Calculated properties

Task: estimate the HSE06 on r²SCAN geometries result for an In atom (bonded to 5 O and 1 H; to 5 O without the defect; 1.98 Å from the defect) at interstitial H (charge -1; as H on metal; nearest metals In at 1.9 Å, In at 2.0 Å, Ga at 3.2 Å, Ga at 3.3 Å and Ga at 3.4 Å) in a-InGaZnO4 (remark: such values missed their lab check, which had only other elements; a learned potential made the glass; usually not the lowest form at this charge; includes a lasting rearrangement of the glass).
Answer: C_Q (e²qQ/h) of ¹¹⁵In 256 MHz

Task: estimate the DD-r²SCAN result for the point defect W_{Ga} in cubic gallium monophosphide (total magnetization (μB): 2 for q = +1, 1 for q = 0) (remark: such values missed their lab check).
Answer: structural relaxation energy of the q = +1 state from the atomic positions of the q = 0 state 0.09 eV, Huang-Rhys parameter for charge state +1, from the relaxed geometry of charge state 0 3.3, effective phonon frequency ħΩ for charge state +1 in the +1/0 configuration coordinate diagram 23 meV, structural relaxation energy of the q = 0 state from the atomic positions of the q = +1 state 0.09 eV, Huang-Rhys parameter for charge state 0, from the relaxed geometry of charge state +1 3.3 and effective phonon frequency ħΩ for charge state 0 in the +1/0 configuration coordinate diagram 23 meV

Task: estimate the r²SCAN-D4//PBE0-D3(BJ) result for the gas-phase reaction AlH2(hfac) → Al(hfac) + H2 (hfac: hexafluoroacetylacetonate) (remark: not checked against measurements).
Answer: enthalpy of reaction at 298 K 146.9 kJ mol⁻¹

Q: What does r2SCAN meta-GGA give for the 108 O atoms in a-In-Ga-O (cation ratio In:Ga = 2:1) (pristine, quenched model 2) (remark: such values missed their lab check; a learned potential made the glass)?
A: The mean absolute C_Q(¹⁷O) (all sites) is 3.39 MHz, the mean absolute ¹⁷O C_Q of the 45 OM3 sites (M = metal) is 4.65 MHz and the mean absolute ¹⁷O C_Q of the 61 OM4 sites (M = metal) is 2.52 MHz.

Task: estimate the HSE06-D3(BJ)//r²SCAN+rVV10 result for the reaction Cl* + H* → HCl(g) (recombinative desorption) at the two atoms of one dimer (Ge-Cl and Ge-H) on Ge(001)-(2×1):Cl surface, apart from the reacting sites (surface cell area 2.56 nm²) (remark: r2SCAN+rVV10 missed its lab check on barriers).
Answer: energy barrier 1.61 eV, reverse barrier height with respect to the products in their adsorbed state 0.19 eV and overall barrier height, largest energy difference between any state and a later, higher one, counting desorption 1.92 eV

Task: estimate the ωB97X-D3(BJ) result for gaseous Ru(dmpd) (name: (2,4-dimethylpentadienyl)ruthenium).
Answer: zero-point energy correction 4.366 eV

Q: What does HSE06 hybrid DFT give for a nearest-neighbor C_{N}–H_{i} pair in beta-trisilicon tetranitride (lowest-energy configuration for each charge state) (remark: the pair may not be bound; its two charges lie on unlike sites or axes; not checked against measurements)?
A: The thermodynamic transition level ε(+2/0) relative to the valence band maximum at a hydrostatic volumetric strain of -1.5% is 0.083 eV, the thermodynamic transition level ε(+2/0) relative to the valence band maximum at a hydrostatic volumetric strain of +1.5% is 0.081 eV, the thermodynamic transition level ε(+2/0) relative to the valence band maximum under +2% biaxial strain in the (001) plane is 0.335 eV, the (+2/0) charge transition level above the VBM at -1% strain under uniaxial stress along [100], most favorable defect orientation is 0.023 eV and the (+2/0) charge transition level above the VBM at +1% strain under uniaxial stress along [100], most favorable defect orientation is 0.094 eV.

Task: estimate the r²SCAN+rVV10 result for N2O on Si(100)-(2×1) with each dimer atom capped by a single H (molecularly adsorbed at 0.85 per nm²) (remark: at best metastable, as a reacted form is lower in r2SCAN+rVV10).
Answer: shortest nonbonded O···Si distance between adsorbate O and surface Si 3.47 angstrom, largest change in N–O bond distance upon adsorption 0.002 angstrom and maximum adsorption-induced N–N bond length change -0.001 angstrom

Q: What does RPBE give for a 5-atom platinum nucleus on clean WC(0001) (W-terminated) (minimum-energy configuration found, non-reacted with the surface) (remark: the same calculation in r2SCAN+rVV10 missed its lab check; a larger cell may hold a lower, longer shape)?
A: The island binding energy per atom with respect to well-separated adatoms (> 0 if bound) is 0.02 eV, the binding energy of one atom to the rest of the adsorbed cluster, relative to an isolated adatom (positive if bound) is 0.03 eV, the energy per metal atom referenced to the bulk phase of the metal is -0.88 eV, the cluster binding energy per atom with respect to atoms in vacuum (> 0 if bound) is 5.71 eV and the energy required to break up into separate 3- and 2-atom clusters on the surface is 0.14 eV.

Task: estimate the PBEsol on r²SCAN+rVV10 geometries result for an isolated slab with 6 metal-atom layers built from bulk ferroelectric Pca21 HfO2 in the (001) orientation (polar axis c, with 1 × (O²⁻ added on the positive face and O²⁻ taken off on the negative face) per 26 Å² cell, faces named by its polarization as cut) (remark: not checked against measurements; the film left that phase as it relaxed, and what it became depends on the search).
Answer: surface excess energy per unit area relative to the parent crystal, averaged over both sides 1.498 J m⁻², energy with respect to the bulk monoclinic (P21/c) phase 468.2 meV per cation and difference in vacuum energy level, positively poled face minus negatively poled face 0.00 eV

Task: estimate the optB88-vdW//r²SCAN+rVV10 result for the reaction HfCp(NMe2)3 → Hf(C5H5)(NMe2)2* + NMe2* (HfCp(NMe2)3 = (cyclopentadienyl)tris(dimethylamido)hafnium) at a full inhibitor layer of hexanethiol (bound by HexSH → C6H13S* + ½ H2; 6.1 per nm²) on bare Cu(111) surface (1.48 nm² surface unit cell) (remark: not checked against measurements; a surface atom is drawn up, over an unknown barrier; from a constrained structure, not a true saddle; its electronic state is in doubt).
Answer: ETS − E(separated reactants) 3.12 eV, surface reaction barrier starting from the adsorbed state 3.78 eV and ΔETS = ETS(with inhibitor) − ETS(without inhibitor), best site on each surface 3.51 eV

Q: What does r2SCAN meta-GGA give for H_O in a-InZnO (In:Zn = 1:5) (q = 0, H–Zn = 1.69 and 1.76 Å, nearest O at 2.41 Å from H) (remark: a learned potential made the glass)?
A: The net charge on H by Bader partitioning is -0.45 e.

Q: What does r²SCAN with HSE06 band edges give for interstitial Mo in Ta3N5 (Cmcm) (remark: a lower state may be missing; less sure for a partly filled d or f shell; an unsure finite-size correction; a charge may not be stable)?
A: The (+6/+5) defect level above the top of the valence band is 0.78 eV, the (+6/+5) defect level below the bottom of the conduction band is 1.49 eV, the (+5/+4) defect level above the top of the valence band is 0.80 eV and the (+5/+4) defect level below the bottom of the conduction band is 1.47 eV.

Q: What does r²SCAN-D4//ωB97X-D3(BJ) give for gaseous MoCpF (name: (cyclopentadienyl)fluoromolybdenum) (remark: the singlet is spin-contaminated, so the true gap is probably about twice this)?
A: The singlet–triplet splitting ΔEST (singlet minus triplet, no ZPE) is 0.22 eV.

Task: estimate the r²SCAN+rVV10 result for the point defect Co_{As} in monoclinic diarsenic triselenide (C2/m) (at the 4i position with 6 Se nearest neighbours at 2.68 Å on average) (remark: this charge state isn't settled).
Answer: shortest Co–Se bond length, q = 0 2.39 angstrom, Co displacement from the ideal lattice site, charge state 0 0.17 angstrom, shortest Co–Se bond length, q = -1 2.53 angstrom, Co displacement from the ideal lattice site, charge state -1 0.11 angstrom, shortest Co–Se bond length, q = -3 2.49 angstrom and Co displacement from the ideal lattice site, charge state -3 0.27 angstrom

Task: estimate the rev-vdW-DF2 on r²SCAN+rVV10 geometries result for the reaction Si-N + HBr → Si-Br + H-N of one molecule with one Si-N bond in amorphous Si2N2O (at one 1.75 Å bond picked as typical, with the attacked Si bonded to 2 O and 2 N, and the leaving N to 3 Si at angles of 131° and 132° to the bond) (remark: not checked against measurements; a learned potential made the glass).
Answer: energy of the pre-reaction complex relative to the gas-phase molecule and the bare glass 1.42 eV